{"compound": "S adatom on Co(0001)", "method": "RPBE", "shortest distance to an Co atom at the transition state of the lowest-barrier hop [Å]": 2.16, "height h at the TS of the most favorable hop, above the top atom of the clean surface [Å]": 1.68, "net atomic charge from Bader analysis at the saddle of the easiest hop [e]": -0.62, "absolute Hirshfeld spin moment of the adatom at the saddle point of the easiest hop [μB]": 0.12}